When a Cu interstitial in α-aluminium fluoride is calculated with DD-RSH-CAM (remark: a lower state may be missing; less sure for a partly filled d or f shell; the carriers may be the host's own; a charge may not be stable; the host's gap may be too wide; this method missed its lab check), the (3+/2+) defect level above the top of the valence band is 1.64 eV and the (3+/2+) defect level below the bottom of the conduction band is 13.88 eV. When a vacant C site next to a Cl dopant on a C site in 4H-silicon carbide (#186) (hh configuration (hexagonal C site + hexagonal C site), total magnetic moment 1 μB for q = +2 and 0 μB for q = +1, metastable configuration for q = +2) is calculated with HSE06, the (2+/1+) defect level above the top of the valence band is 1.31 eV and the (2+/1+) defect level below the bottom of the conduction band is 1.83 eV. When O interstitial defect in a low-density amorphous InGaZnO4 network (5.53 g cm⁻³) (site of a peroxide dumbbell at defect charge 0, one O lying 1.87 Å from Ga and 1.95 Å from Zn, its partner 1.96 and 2.19 Å from two Zn atoms) is calculated with HSE06 (remark: a learned potential made the glass; not checked against measurements, and a related check on crystals missed; one site in one model; includes a lasting rearrangement of the glass), the (0/2-) defect level above the top of the valence band is 1.56 eV. We ran G0W0 from r²SCAN + r²SCAN+rVV10 relaxation energies on a Pb dopant on a W site in 2H-tungsten disulfide (#194) (remark: spin-orbit coupling matters here, and is left out; not converged with the cell's size; not checked against measurements) and found that its (1-/2-) defect level above the top of the valence band is 1.13 eV. When a Cl dopant on an O site in zinc oxide (ZnO) is calculated with DD-RSH-CAM + a hydrogenic model with r²SCAN's band mass (remark: the host's gap may be too wide; this method missed its lab check), the (1+/0) defect level above the top of the valence band is 3.91 eV and the donor ionization energy (1+/0) is 0.03 eV. When a Pt dopant on a Si site in alpha-silicon nitride (#159) (6c site, 4-fold coordinated by nitrogen, average site–N distance 1.74 Å) is calculated with DD-RSH-CAM (remark: spin-orbit coupling matters here, and is left out; less sure for a partly filled d or f shell), the (2+/1+) defect level above the top of the valence band is 0.70 eV, the (2+/1+) defect level below the bottom of the conduction band is 6.55 eV, the (1+/0) defect level above the top of the valence band is 1.77 eV, the donor ionization energy (1+/0) is 5.48 eV, the acceptor ionization energy (0/1-) is 2.96 eV and the (0/1-) defect level below the bottom of the conduction band is 4.29 eV. We ran HSE06 on Pb_S defect in a free-standing 2H-MoS2 monolayer (remark: such values missed their lab check) and found that its (2+/1+) defect level above the top of the valence band is -0.42 eV, its (2+/1+) defect level below the bottom of the conduction band is 2.64 eV, its absolute (+2/+1) transition level (vacuum level = 0) is -6.79 eV, its (1+/0) defect level above the top of the valence band is 0.48 eV, its donor ionization energy (1+/0) is 1.74 eV and its absolute (+1/0) transition level (vacuum level = 0) is -5.90 eV. We ran r²SCAN with HSE06 band edges on a Na dopant on a Sr site in cubic STO (#221) (remark: the host's gap is unsure; the carriers probably lie mostly on the host's atoms; this method missed its lab check) and found that its (1+/1-) defect level above the top of the valence band is 0.46 eV and its (1+/1-) defect level below the bottom of the conduction band is 2.87 eV. We ran DD-RSH-CAM on Ba on In's site in zinc-blende InP (F-43m) (remark: not converged with the cell's size; a charge may not be stable; this method missed its lab check) and found that its (1+/0) defect level above the top of the valence band is 0.58 eV and its donor ionization energy (1+/0) is 0.87 eV. We ran r2SCAN on a Ru interstitial in monoclinic hafnia (net magnetization 1 μB (q = +1), 0 μB (q = 0)) (remark: this method missed its lab check) and found that its (1+/0) defect level above the top of the valence band is 3.07 eV and its donor ionization energy (1+/0) is 1.52 eV. When S adatom on freestanding monolayer 1T-HfS2 is calculated with r²SCAN+rVV10 + spin-orbit coupling (remark: one charge is never the lowest in HSE06 (negative U); such values missed their lab check), the (2+/1+) defect level above the top of the valence band is -0.19 eV, the (2+/1+) defect level below the bottom of the conduction band is 1.75 eV, the absolute (+2/+1) transition level (vacuum level = 0) is -6.83 eV, the (1+/0) defect level above the top of the valence band is -0.25 eV, the donor ionization energy (1+/0) is 1.82 eV and the absolute (+1/0) transition level (vacuum level = 0) is -6.89 eV. We ran r²SCAN+rVV10 + spin-orbit coupling on Ir_Pt point defect in suspended monolayer 1T-PtSe2 (remark: such values missed their lab check) and found that its (1+/0) defect level above the top of the valence band is -0.30 eV, its donor ionization energy (1+/0) is 1.70 eV, its absolute (+1/0) transition level (vacuum level = 0) is -6.05 eV, its acceptor ionization energy (0/1-) is 0.48 eV, its (0/1-) defect level below the bottom of the conduction band is 0.91 eV and its absolute (0/-1) transition level (vacuum level = 0) is -5.27 eV.